Simulation summary

| Compound | Symmetry | Theory | Remark | Result |
|---|---|---|---|---|
| tetragonal Al4PAs2Sb | I-4, No. 82 | hybrid DFT (HSE06) | - | calculated lowest direct band-gap energy E_dir 1.751 eV |
| monoclinic AlB3N4 | Pm, No. 6 | GFN1-xTB (tight binding) | - | calculated band gap 0.86 eV |
| monoclinic Pb2RbCsSTe2 | Cm, No. 8 | DFT-PBEsol | - | frequency of the lowest Γ-point optical mode (negative values denote imaginary frequencies) 17.99 cm⁻¹ |
| rhombohedral PbGe3Si2N8 | R-3m, No. 166 | LDA+SOC | doubtful: it includes the strain energy of another functional's geometry | E_f -0.26 eV per atom |